formula, space group, case, method, mean Fermi velocity ⟨vF⟩ [10⁵ m/s], strain-induced change in total energy [meV atom⁻¹], mean in-plane stress σ∥ (positive = tensile) [GPa]
In2CO, P4/mmm, -2% (001) biaxial strain, PBE, 8.371, 8.606, -5.114